Computed values

At the DFT-r2SCAN level, BaGe2Zn2 (Fmmm) shows a volume of 21.6 Å³/atom. At the MACE-MPA-0 (machine-learned potential) level, LaNaS2 (R-3m) shows a lowest optical phonon at the zone centre (negative if imaginary) of 108.2 cm⁻¹. At the M06-2X level, InOCl (Pmmn) shows a theoretical smallest direct gap of 7.385 eV. At the DFT-PBEsol level, CuGe2MnY (I-4m2) (-0.75% uniaxial strain along [110]) shows a lowest optical phonon at the zone centre (negative if imaginary) of 107.5 cm⁻¹. According to PBEsol+D3, LiO2RbZn (P3m1) has an electron effective mass of 0.29 m_e. At the r2SCAN+D3(BJ) level, tetradymite-type Bi2SeTe2 (R-3m) (+1.5% uniaxial strain along [1-100]) shows a volume of 33.1 Å³/atom. At the DD-r2SCANH level, HKO (P21) shows a theoretical band gap of 8.23 eV. At the HSE06+D3 level, gamma-GaSe (R3m) shows a lattice constant a of 3.762 Å, a lattice constant c of 24.52 Å, a density of 4.929 g/cm³, a mean distance to the nearest neighbour of 2.454 Å, a shortest distance from Ga to its first shell of neighbours of 2.449 Å and a longest distance from Ga to its first shell of neighbours of 2.459 Å. Experiment gives it a = 3.755, c = 23.92 Å (γ). Experiment gives GaSe (phase not stated) a density of 5.03 g/cm³ (298 K). According to MACE-MPA-0 (machine-learned potential), SrLaAgIn (F-43m) has a lowest optical phonon at the zone centre (negative if imaginary) of 48.68 cm⁻¹. According to rSCAN, CuGaIrPd (F-43m) has a volume of 13.5 Å³/atom. According to GAM, A-type Y2O3 (P-3m1) has a theoretical band gap of 4.19 eV. Experimentally, Y2O3 (Ia-3) has a band gap of 5.6 eV (approximate). At the DFT-PBEsol level, RhScSe (F-43m) shows a volume of 18.0 Å³/atom.